DFT results

| Compound | Space group | System | Functional | Remark | Surface energy γ [J/m²] |
|---|---|---|---|---|---|
| AgHg2BSe4 | I-4 | (100)-oriented surface, 14.4 Å thick film | DFT (LDA) | doubtful: it includes the strain energy of another functional's geometry | 0.58 |